DFT results

With r²SCAN, we obtain for orthorhombic Zr4Co3Ir (Pmmm, #47) a minimum zirconium–cobalt bond distance d_min of 2.76 Å and a minimum zirconium–iridium bond distance d_min of 2.80 Å.

With r²SCAN, we obtain for tetragonal Ti3RuPd4 (P4/mmm, #123) an elastic stiffness C11 of 247 GPa, an elastic stiffness C12 of 186 GPa, an elastic stiffness C13 of 150 GPa, an elastic stiffness C33 of 248 GPa, an elastic stiffness C44 of 75.7 GPa and an elastic stiffness C66 of 102 GPa.

With r2SCAN shifted to the HSE06 gap + spin-orbit coupling, we obtain for Na3YSc2Te6 (C2/m) a n(589 nm, E ⊥ ab) of 2.83, a nb(589 nm) of 3.48 and a na(589 nm) of 3.48.

With r2SCAN+U, we obtain for CuMnF6 (P-1) a maximum local spin magnetic moment μ_spin within a sphere of 2.51 μ_B.

With r²SCAN, we obtain for cubic Er3AlC (Pm-3m, #221) a principal component of the electric field gradient at the aluminum site of 0.00 ×10²¹ V/m² and a principal component of the electric field gradient at the carbon site of 0.00 ×10²¹ V/m².

With HSE06, we obtain for triclinic KCu2TcCl8 (P-1, #2) a theoretical minimum vertical gap between the valence and conduction bands of 1.00 eV.

With r2SCAN+rVV10 shifted to the HSE06 gap, we obtain for triclinic C14H11N3O5 (P-1, #2) a refractive index n (λ → ∞) of 1.86, an ε_inf of 3.47, a RI at 589 nm of 2.01, a long-wavelength birefringence of 0.444, a birefringence at 589 nm of 0.652 and a Vd of 5.1.

Calculations on trigonal VW4Mo (P-3m1, #164) with r²SCAN yield a hyperbolic bandwidth of 0.00 eV and a mean imaginary part of the interband dielectric function from 800 to 2500 nm of 30.

Calculations on rhombohedral Zr2PdAl3 (R-3m, #166) with r²SCAN yield an avg. Bader charge (Zr) of 1.13 e, an avg. Bader charge (Pd) of -2.64 e and an avg. Bader charge (Al) of 0.13 e.

Calculations on CsYO2 (P63/mmc) with r2SCAN + spin-orbit coupling yield a spin splitting of the valence band of 0.00 meV, a linear-in-k valence-band spin-splitting parameter of 0.00 eV Å, a conduction band spin-splitting energy of 0.00 meV and a spin-splitting strength α in the conduction band of 0.00 eV Å.

Calculations on monoclinic CoInTiSe3 (P21/m, #11) with r²SCAN yield an absolute value of eQV_zz/h at the indium nucleus of 115 MHz, a highest pure quadrupole resonance frequency of indium of 18.1 MHz, a principal component of the electric field gradient at the titanium site of -1.91 ×10²¹ V/m², a Ti-site field-gradient asymmetry parameter of 0.08, an absolute value of eQV_zz/h at the titanium nucleus of 11.4 MHz and a highest pure quadrupole resonance frequency of titanium of 2.44 MHz.

With r²SCAN, we obtain for FePd6Bi (P4/mmm) a principal component of the electric field gradient at the iron site of 0.37 ×10²¹ V/m², a Fe-site field-gradient asymmetry parameter of 0.00, a principal component of the electric field gradient at the bismuth site of 6.68 ×10²¹ V/m², a Bi-site field-gradient asymmetry parameter of 0.00, an absolute value of eQV_zz/h at the bismuth nucleus of 68.2 MHz and a highest pure quadrupole resonance frequency of bismuth of 11.4 MHz.

With r²SCAN, we obtain for rhombohedral K2RhTe3O12 (R-3m, #166) an occupation n_3p per K atom of 6.0, a normalized first moment of the occupied K 3p projected density of states about the VBM of -12.60 eV, an occupation n_4d per Rh atom of 6.9, a normalized first moment of the occupied Rh 4d projected density of states about the VBM of -3.40 eV, an occupation n_5s per Te atom of 0.7 and a normalized first moment of the occupied Te 5s projected density of states about the VBM of -10.94 eV.

Calculations on tetragonal Pd12PtZn3 (P4/mmm, #123) with r²SCAN yield an imaginary part of the interband dielectric function at 3 eV of 10 and an imaginary part of the interband dielectric function at 5 eV of 5.3.

Calculations on rhombohedral UHSBr (R3m, #160) with r2SCAN+rVV10 yield a principal component of the electric field gradient at the hydrogen site of -0.56 ×10²¹ V/m², a H-site field-gradient asymmetry parameter of 0.00, an absolute value of eQV_zz/h at the hydrogen nucleus of 0.039 MHz, a highest pure quadrupole resonance frequency of hydrogen of 0.029 MHz, a principal component of the electric field gradient at the sulfur site of -0.65 ×10²¹ V/m² and a S-site field-gradient asymmetry parameter of 0.00.

With r²SCAN, we obtain for rhombohedral MgHfSn2 (R-3m, #166) an intensity reflection coefficient at 450 nm of 63 %, an intensity reflection coefficient at 550 nm of 63 %, an intensity reflection coefficient at 633 nm of 60 % and an intensity reflection coefficient at 650 nm of 60 %.

With HSE06, we obtain for triclinic Ni5(SeO3)4Br2 (P-1, #2) a theoretical electronic band gap of 4.3 eV.

With r²SCAN, we obtain for orthorhombic Y2RhSi (Amm2, #38) an intensity reflection coefficient at 450 nm of 50 %, an intensity reflection coefficient at 550 nm of 58 %, an intensity reflection coefficient at 633 nm of 57 % and an intensity reflection coefficient at 650 nm of 58 %.

Calculations on rhombohedral NaBa3TaO6 (R-3c, #167) with r²SCAN yield an elastic stiffness C11 of 161 GPa, an elastic stiffness C12 of 78.6 GPa, an elastic stiffness C13 of 50.8 GPa, an elastic stiffness C33 of 159 GPa, an elastic stiffness C44 of 39.8 GPa and an elastic stiffness C14 of -3.5 GPa.

Calculations on tetragonal VNiPt6 (P4/mmm, #123) with r²SCAN yield an avg. Bader charge (V) of 1.45 e, an avg. Bader charge (Ni) of 0.51 e and an avg. Bader charge (Pt) of -0.33 e.

Calculations on cubic NiCuP (F-43m, #216) with HSE06 yield a theoretical electronic band gap of 0.0 eV.

With HSE06, we obtain for tetragonal KZn4As2P (P4/mmm, #123) a theoretical electronic band gap of 0.7 eV.

Calculations on rhombohedral CuZn2GaSe4 (R3m, #160) with r²SCAN yield an unscreened free-electron (Drude) plasma energy of 1.58 eV, an unscreened plasma energy (minimum over polarisation directions) of 0.87 eV, a ħω of the lowest plasmon of 17.10 eV, a solar-weighted absorptance of an optically thick sample of 75 %, a VLT (10 nm film) of 73 % and a hyperbolic bandwidth of 0.15 eV.

Calculations on trigonal CaAg8Bi3 (P3m1, #156) with r²SCAN yield an unscreened free-electron (Drude) plasma energy of 3.17 eV, an unscreened plasma energy (minimum over polarisation directions) of 2.63 eV, a ħω of the lowest plasmon of 10.18 eV, a plasmonic figure of merit −ε′/ε″ at 633 nm of 0.18, a solar-weighted absorptance of an optically thick sample of 37 % and a VLT (10 nm film) of 19 %.